Calculated properties

Compound; Space group; Theory; Result
Ac₂O₂Te; I4/mmm; r2SCAN+rVV10; "mass density 8.38 g/cm³; formation energy ΔEcp relative to the most competing phases -244 meV per atom; cohesive energy Ec 6.50 eV per atom"
Nb₂SnB₂; Immm; DFT (r2SCAN); cell volume per atom 14 Å3/atom
ScHfZrCo₃Si₃; Pna2₁; DFT (r2SCAN); cell volume per atom 15 Å3/atom
Ba7BiCu4Ir4O24; P42; r2SCAN+U; "mass density 8.00 g/cm³; formation energy ΔEcp relative to the most competing phases 21 meV per atom"